DFT results

DFT-HSE06 gives Cd3BeS3Te (space group P3m1) a computed lowest direct band-gap energy E_dir of 0.676 eV.

PET-MAD-S 1.6 (machine-learned potential) gives Ra2YMoO6 (space group Fm-3m) (+1.5% biaxial strain in the (001) plane, other dimensions held) (remark: without LO-TO splitting) a highest phonon wavenumber at q = 0 (without LO–TO splitting) of 642 cm⁻¹.

SCAN predicts that the tantalum niobium molybdenum phosphide Ta2Nb2MoP5 (space group P-6m2, No. 187) has a density of states within about 0.2 eV of the Fermi energy of 0.251 states/eV per atom.

DFT-HSE06 gives the aluminum oxide Al2O3 (space group Cmc2_1, No. 36) a computed bandgap of 6.00 eV. As measured, Al2O3 (α, R-3c) has a band gap of 8.8 eV (300 K).

DFT-PBEsol gives intermetallic Sc2ZrZn (space group P4/mmm, No. 123) (remark: doubtful) an avg. Fermi velocity vF of 2.346 10⁵ m/s.

rVV10 predicts that Pt2Se3Te (space group P3m1, No. 156) (+2% axial strain along [1-100] at fixed cross-section) (remark: without LO-TO splitting) has a highest phonon wavenumber at q = 0 (without LO–TO splitting) of 197 cm⁻¹.

DFT (LDA) predicts that CoNi2Al3 (space group P-3m1) has an E_f of -0.67 eV atom⁻¹.

evGW@r2SCAN predicts that ScAlN2 (space group P3m1) (-2.25% uniaxial strain along [11-20]) has a computed lowest direct band-gap energy E_dir of 5.060 eV.

DFT-HSE06 predicts that Zn5S2SeTe2 (space group Cm, No. 8) has a volume of 23.9 Å³ per atom.

Hartree-Fock gives In2Ga2PAs3 (space group R3m) (+2% biaxial strain in the (10-10) plane) a strain-induced change in total energy of 10.79 meV atom⁻¹ and a mean biaxial stress (tension positive) of 3.158 GPa.

GW (G0W0 from PBEsol) predicts that CaF2-type FeSi2 (under biaxial strain of +2.4% in the (001) plane) has a density of states within about 0.2 eV of the Fermi energy of 0.919 states/eV per atom and an avg. Fermi velocity vF of 3.913 10⁵ m/s.

DFT (LDA) predicts that GeSb (space group Fm-3m, No. 225) (remark: doubtful) has an avg. Fermi velocity vF of 14.60 10⁵ m/s.

DFT-PBEsol predicts that the calcium magnesium telluride CaMgTe2 (space group Cmcm, No. 63) has a computed lowest direct band-gap energy E_dir of 1.574 eV.

DFT-PBEsol predicts that the cesium rubidium magnesium arsenide CsRbMg2As2 (space group P4mm, No. 99) has an E_f of -0.67 eV atom⁻¹.

DFT (LDA) predicts that the lanthanum scandium oxide LaScO3 (space group P2_1/m, No. 11) has an effective mass of electrons of 0.76 mₑ.

PET-OMat-S (machine-learned potential) predicts that Li4Cl3Br (space group Pm-3m) has a volume of 18.0 Å³ per atom.

DFT-r2SCAN predicts that intermetallic MgZrZn (space group P4/nmm, No. 129) (biaxially strained by +3.6% in the (001) plane, cell otherwise fixed) has a mean distance to the closest neighbouring atom of 2.915 Å, a minimum distance from Zr to its nearest neighbors of 2.984 Å and a maximum first-shell Zr–neighbour separation r_max of 3.247 Å.

SOGGA predicts that intermetallic In2SnPb (space group I-4m2, No. 119) (-1% uniaxial deformation along [010]) (remark: doubtful) has an avg. Fermi velocity vF of 9.863 10⁵ m/s.

PET-OMat-S (machine-learned potential) predicts that the hafnium niobium titanium carbide HfNb2TiC4 (space group P2/m, No. 10) has a frequency of the lowest Γ-point optical mode (negative values denote imaginary frequencies) of 139.2 cm⁻¹.

GAM predicts that intermetallic MgPd3Pt2 (space group P-3m1, No. 164) has a c33 of 277.4 GPa, a c44 of 34.96 GPa, a ν_VRH of 0.386, a vL (polycrystal) of 3.723 km/s, a polycrystalline shear wave velocity of 1.602 km/s and a Debye characteristic temperature from elastic data of 213.0 K.

PET-OMat-S (machine-learned potential) gives the vanadium molybdenum nitride V3Mo3N4 (space group P4mm, No. 99) an E_f of -0.69 eV atom⁻¹.

PET-MAD-S 1.6 (machine-learned potential) predicts that Zr3ZnAl2 (space group P4/mmm) has a volume of 18.9 Å³ per atom.

MACE-MPA-0 (machine-learned potential) gives IrNiCu (space group P3m1) an E_f of 0.07 eV atom⁻¹.

DFT-HSE06 gives HfRhPt (space group Imm2) (remark: doubtful: it relaxed to a cell whose proportions differ from the given one's by over 8%) an E_f of -0.95 eV atom⁻¹.

BLYP gives intermetallic NiAuCu2 (space group R3m, No. 160) a volume of 14.1 Å³ per atom.

r2SCAN+rVV10 gives the strontium iridium cobalt silicide Sr2IrCoSi2 (space group P-4m2, No. 115) a density of states within about 0.2 eV of the Fermi energy of 0.493 states/eV per atom.

DFT-HSE06 predicts that LiAg3O2 (space group Pn-3m) (remark: doubtful: it includes the strain energy of another functional's geometry) has an E_f of -0.19 eV atom⁻¹.

DFT (LDA) predicts that W2Al (space group I4/mcm) has a density of states within about 0.2 eV of the Fermi energy of 0.613 states/eV per atom.

DFT-PBEsol gives Ca3Zn2P4 (space group C2/m) an E_f of -0.89 eV atom⁻¹.

LDA+U predicts that the lithium strontium titanium oxide Li2SrTiO4 (space group I-42m, No. 121) has a c13 of 54.42 GPa, a c33 of 139.9 GPa, a c44 of 32.99 GPa, a ν_VRH of 0.301, a vL (polycrystal) of 6.397 km/s and a polycrystalline shear wave velocity of 3.411 km/s.

r2SCAN+D3(BJ) gives HfSnSSe3 (space group Cm, No. 8) (remark: doubtful) an effective mass of electrons of 0.41 mₑ.

mTASK gives YInGe2O7 (space group C2) (+1% biaxial strain in the (001) plane) a computed lowest direct band-gap energy E_dir of 5.015 eV.